Formula; Method; Remark; 0 K dissociation energy [eV]
gas-phase dissociation GaMe2(iPr)⁺ → GaMe2⁺ + iPr; ωB97M-V//ωB97X-D3(BJ); not checked against measurements; 0.97